2H-MoS2 (P63/mmc), Re on Mo's site next to Se on S's site, 2H polytype, at the measured lattice, charge -1, atom: Mo with 5 S at 2.38 to 2.44 Å and 1 Se at 2.56 Å, 2.6 Å from the defect
functional: r²SCAN ΔSCF
remark: such values missed their lab check, which had only other elements
Mo 3d BE shift vs. pristine crystal: -0.84 eV
initial-state contribution to the Mo 3d core-level shift relative to the perfect crystal: -0.68 eV
final-state contribution to the Mo 3d core-level shift relative to the perfect crystal: -0.16 eV

amorphous SiO2 on monolayer MoS2, Mo atom (bonded to 5 S at 2.35 to 2.39 Å; 2.3 Å from the defect's centre; 3.0 Å into the monolayer MoS2 from the other interface) at an S vacancy (charge 0; 1.5 Å into the monolayer MoS2 from the interface) in a stack
functional: PBEsol ΔSCF on HSE06+D3(BJ) geometries
remark: atoms' shifts narrowly missed their lab check; one small model of the interface; includes a wider rearrangement of the stack; atoms move off their sites
change in the same atom's Mo 3d binding energy on introducing the defect: -0.12 eV
initial-state Mo 3d binding energy shift relative to the same atom in the defect-free structure: -0.04 eV
contribution of final-state screening to the molybdenum 3d XPS shift compared with the same atom without the defect: -0.08 eV